Simulation summary

Calculations on rhombohedral Mg2Pd2Zn15 (space group #166) with r²SCAN yield a Re(ε) at 633 nm of -23 and an ε2 at 633 nm of 28.
With r²SCAN, we obtain for tetragonal Au3Cu4Ni (space group #139) a Re(ε) at 633 nm of -13 and an ε2 at 633 nm of 15.
Calculations on tetragonal AgNPtSr2 (space group #123) with r²SCAN yield a Re(ε) at 633 nm of -1.1 and an ε2 at 633 nm of 7.0.
With r²SCAN, we obtain for CoPtSi4 (space group P4/mmm) a Re(ε) at 633 nm of 1.4 and an ε2 at 633 nm of 8.6.
Calculations on monoclinic Ca8PdSn2 (space group #12) with r²SCAN yield a Re(ε) at 633 nm of -0.82 and an ε2 at 633 nm of 15.
With r²SCAN, we obtain for rhombohedral GeS3Se4Y8 (space group #166) a Re(ε) at 633 nm of -1.5 and an ε2 at 633 nm of 3.5.
Calculations on cubic FeRuWZn (space group #216) with r²SCAN yield a Re(ε) at 633 nm of 9.4 and an ε2 at 633 nm of 26.
Calculations on Y4CoIn3 (space group P4/mmm) with r²SCAN yield a Re(ε) at 633 nm of 1.8 and an ε2 at 633 nm of 19.
Calculations on Ir3InGa2 (space group P4/mmm) with r²SCAN yield a Re(ε) at 633 nm of 1.1 and an ε2 at 633 nm of 15.
With r²SCAN, we obtain for rhombohedral As2Cu2Li2Sr (space group #166) a Re(ε) at 633 nm of 12 and an ε2 at 633 nm of 11.
With r²SCAN, we obtain for hexagonal AlAuNb (space group #187) a Re(ε) at 633 nm of 4.6 and an ε2 at 633 nm of 23.
Calculations on orthorhombic La2NiSi (space group #38) with r²SCAN yield a Re(ε) at 633 nm of 0.79 and an ε2 at 633 nm of 25.
Calculations on PrGa2Al2 (space group I4/mmm) with r²SCAN yield a Re(ε) at 633 nm of -3.5 and an ε2 at 633 nm of 26.
Calculations on orthorhombic IrRhSi2Y2 (space group #26) with r²SCAN yield a Re(ε) at 633 nm of 6.4 and an ε2 at 633 nm of 13.
With r²SCAN, we obtain for tetragonal CuSn2 (space group #140) a Re(ε) at 633 nm of -33 and an ε2 at 633 nm of 32.
With r²SCAN+rVV10, we obtain for C (space group P63/mmc) a Re(ε) at 633 nm of 4.6 and an ε2 at 633 nm of 5.7.
Calculations on rhombohedral AgBaIn2Mg4 (space group #166) with r²SCAN yield a Re(ε) at 633 nm of -6.4 and an ε2 at 633 nm of 37.
With r²SCAN, we obtain for MgNiSn2 (space group Cmmm) a Re(ε) at 633 nm of 1.2 and an ε2 at 633 nm of 24.
Calculations on YPdCu4 (space group F-43m) with r²SCAN yield a Re(ε) at 633 nm of -1.1 and an ε2 at 633 nm of 15.
Calculations on cubic americium (space group #225) with r²SCAN yield a Re(ε) at 633 nm of -0.47 and an ε2 at 633 nm of 22.
With r²SCAN, we obtain for monoclinic Ca2Mg3Pd2 (space group #12) a Re(ε) at 633 nm of -12 and an ε2 at 633 nm of 6.3.
With r²SCAN, we obtain for ZrTi2Ga4 (space group I4/mmm) a Re(ε) at 633 nm of 3.8 and an ε2 at 633 nm of 19.
With r²SCAN, we obtain for tetragonal CaHf2Pd9 (space group #123) a Re(ε) at 633 nm of 23 and an ε2 at 633 nm of 29.
Calculations on tetragonal Co2MoPt (space group #119) with r²SCAN yield a Re(ε) at 633 nm of 12 and an ε2 at 633 nm of 34.